Compound & Symmetry & Theory & Remark & Mixing enthalpy with respect to Fm-3m LaSe and Fm-3m YSe [meV atom⁻¹] \\
\hline
La2YSe3 & Immm & AM05 & doubtful: it includes the strain energy of another functional's geometry & 10.74 \\